## dissociative ionization of gaseous TiCl(OH)$_{3}$ to TiCl(OH)$_{2}$⁺ + OH + 2e⁻ by electron impact
r2SCAN-D4//ωB97X-D3(BJ) results
remark: not checked against measurements
0 K thermochemical limit for the reaction: 12.32 eV

## OCH(O)NCHO(ads) → OCHNCHO(ads) + O(ads) on the Cu(111) surface
harmonic transition-state theory on r2SCAN+rVV10//rev-vdW-DF2 results
remark: the same calculation in rev-vdW-DF2 missed its lab check on barriers
log10(k$_{f}$/s⁻¹) at 200 °C: 10.2
log10(k$_{f}$/s⁻¹) at 300 °C: 10.7
log10(k$_{f}$/s⁻¹) at 400 °C: 11.0
lg(k$_{rev}$/s⁻¹) at 300 °C, site-normalised, unit coverages: 5.6

## monoclinic HfO2 [P21/c], N on O's site next to Sn on Hf's site, charge -1, on the O site with 4 Hf at 2.14 to 2.25 Å, atom: Sn with 6 O at 2.05 to 2.54 Å and 1 N at 2.06 Å, part of the defect
r²SCAN results
Sn Bader charge q (ground state): 2.46 e

## gaseous TaHCl2⁻, anion of: dichlorohydridotantalum
ωB97M-V//ωB97X-D3(BJ) results
remark: a ground state's spin is unsure
spin multiplicity of the ground state: 4

## reaction chd* → cyclo[CH2CHCHCHCHCH]* + H* on Si-terminated hexagonal MoSi2(10-11), chd: 1,3-cyclohexadiene
harmonic transition-state theory on rev-vdW-DF2 results
remark: this method missed its lab check on barriers
log10(k$_{f}$/s⁻¹) at 200 °C: 2.5
log10(k$_{f}$/s⁻¹) at 300 °C: 4.3
log10(k$_{f}$/s⁻¹) at 400 °C: 5.6
lg(k$_{rev}$/s⁻¹) at 300 °C, site-normalised, unit coverages: 6.4
base-10 logarithm of the reactive sticking coefficient at 300 °C: -1.2

## CH$_{3}$CH$_{2}$OH* → CH$_{3}$CHOH* + H* on Rh(111) precovered with 9.9 CO/nm², slab cell with a surface area of 1.01 nm²
r2SCAN+rVV10//rev-vdW-DF2 results
remark: the same calculation in rev-vdW-DF2 missed its lab check on clean surfaces' barriers; the barrier may be too high, as the path starts above the reactants' lowest state; the barrier may be too low, as DFT didn't follow the whole path; any barrier to entering the layer is left out; the slab's lower magnetic state isn't used
TS energy vs. gas-phase reactant: -0.31 eV

## HfN [Fm-3m], interstitial H, most stable site, H next to 4 Hf and 4 N
r²SCAN results
lowest of the three local vibrational mode energies of H (host atoms fixed): 184 meV
intermediate ħω of the three localized H modes in a rigid host lattice: 184 meV
highest vibrational mode energy ħω of H (host atoms fixed): 184 meV

## SiCl$_{3}$F/Mo$_{5}$Si$_{3}$(110) (Si-terminated)
detailed balance with unit sticking on rev-vdW-DF2 results
remark: this method missed its lab check on binding energies
log10 of the desorption rate constant in s⁻¹ at 200 °C: 12.6
log10 of the desorption rate constant in s⁻¹ at 300 °C: 13.1
log10 of the desorption rate constant in s⁻¹ at 400 °C: 13.4

## amorphous InGaZnO4, In atom (neighbours O at 2.01, 2.11, 2.16 and 2.30 Å; H at 1.75 Å; nearest metal Ga at 3.01 Å; 1.75 Å from the defect) at an O vacancy holding one H (charge -1; as H on metal; the missing O was bonded to 3 In and 1 Zn; nearest metals Zn at 1.6 Å, In at 2.0 Å, In at 2.3 Å, In at 2.5 Å and Ga at 3.6 Å)
HSE06 on r2SCAN geometries results
remark: such values missed their lab check, which had only other elements; a learned potential made the glass; metals trap two of the electrons, and in HSE06 such forms are almost never as stable as charge +1
¹¹⁵In quadrupolar coupling constant C_Q: -294 MHz
electric field gradient asymmetry parameter: 0.42

## H$_{2}$O loss from the weakly bound gas-phase complex AlH$_{3}$(OH$_{2}$)⁻ to give AlH$_{3}$⁻
ωB97M-V//ωB97X-D3(BJ) results
remark: not checked against measurements; the ion is at best metastable; a dipole-bound anion wouldn't show in this basis
0 K dissociation energy: 0.38 eV

## CH$_{4}$ adsorbed on a bare Si$_{0.5}$Ge$_{0.5}$(100) slab, p(2×2), dimers buckled, intact molecule, surface coverage 0.82 nm^-2
r2SCAN+rVV10 results
remark: one random arrangement of the alloy
Bader charge on the adsorbate (net, positive for electron loss): -0.01 e
vacuum level shift ΔE$_{vac}$ due to adsorption: -0.09 eV

## •N=Si2 center near the interface of Si$_{4}$O$_{5}$N$_{2}$ on Si(001), 4.5 Å from interface 2 on the amorphous Si$_{4}$O$_{5}$N$_{2}$ side
HSE results
remark: one site in one model; one charge is only metastable; this method missed its lab check
0/-1 CTL with respect to the VBM of Si: -0.35 eV